DFT results

interstitial F at the coincidence interface of Si-terminated NiSi2(111) with Ti-terminated TiN(111), most stable site, one solute atom per 0.88 nm², matched at 7:12 surface cells, rotated by 10.9°, TiN strained by -2.8% and -2.8% by DFT-r2SCAN (remark: an idealized interface, with no sites tried inside the TiN) → Voronoi volume VV of solute F 11.6 Å3